At the transition-state theory on optB88-vdW//r²SCAN+rVV10 (no better than guessing on published processes) level, the initial uptake of bis(acetylacetonato)dicarbonylruthenium with no inhibitor on TiN(111) bearing a full monolayer of O on the next N sites, one third of them capped with H, vs. amorphous SiO2 at 4.1 OH/nm² (precursor pressure of 10 Pa) (remark: r2SCAN+rVV10 missed its lab check on sticking probabilities; first steps on ideal surfaces, not a film's selectivity; one patch of a glass that a learned potential made; the slab has a lower form; this approach missed its lab check on selectivity; uptake on SiO2 is rough; uptake on oxidised TiN is rough) shows a log10 of the uptake rate on oxidised TiN over that on SiO2 (250 °C) of 2.4 and a log10 of the uptake rate on oxidised TiN over that on SiO2 (350 °C) of 0.9.